Computed values

Calculations on Ca<sub>2</sub>CoSn<sub>5</sub> (I-42d) with r²SCAN yield a compression modulus of 49 GPa.
Calculations on V3SnC (Pm-3m) with r²SCAN yield a calculated band gap of 0.00 eV.
With r²SCAN, we obtain for the (100) surface of CuTi2Te4 (Fd-3m) a surface formation energy of 0.37 J m⁻².
Calculations on Cu2Ge2MoTe5 (P2/c) with r2SCAN+rVV10 yield a total magnetic moment per atom of 0.00 μ_B/atom.
Calculations on Mg<sub>3</sub>SnP<sub>2</sub>Se<sub>2</sub> (Pmc2<sub>1</sub>) with r²SCAN yield a total magnetic moment per atom of 0.00 μ_B/atom.
Calculations on TaAu<sub>2</sub> (P4/nmm) with r²SCAN yield a calculated density of 18.10 g/cm^3, a ΔE vs. competing phases of -2 meV per atom, a crystal binding energy relative to isolated atoms of 5.03 eV per atom and a density of states at the Fermi energy of 0.35 per eV per atom.
Calculations on Mg2TeSe (P-4m2) (light: 405, lifetime: 1, gap: HSE06, bands: semilocal) with a photovoltaic cell's simulation (drift-diffusion, with HSE06's gap and AMSET on r2SCAN's bands) yield a power conversion efficiency under 405 nm laser illumination of 55.6 %, an open-circuit photovoltage under laser excitation at 405 nm of 2.13 V, a short-circuit current density J<sub>sc</sub> normalized to laser irradiance at 405 nm of 313 mA/W and a FF (laser, λ = 405 nm) of 83 %.
With r2SCAN+rVV10, we obtain for Sb<sub>4</sub>As<sub>2</sub>Te<sub>3</sub> (P3m1) an atomic volume of 29.3 Å3/atom.
With r²SCAN, we obtain for Mn4ZnGa3 (P4/mmm) an atomic volume of 14.1 Å3/atom.
With r2SCAN+U, we obtain for SrYCuFeO<sub>5</sub> (P4mm) a total magnetic moment per atom of 0.00 μ_B/atom.
Calculations on Sr<sub>2</sub>BC<sub>5</sub> (C2) with r2SCAN+rVV10 yield a ΔH<sub>f</sub> of -0.19 eV per atom.
With r²SCAN, we obtain for the (201) Nb<sub>6</sub>WBi surface (Pm-3) a work function of 3.99 eV.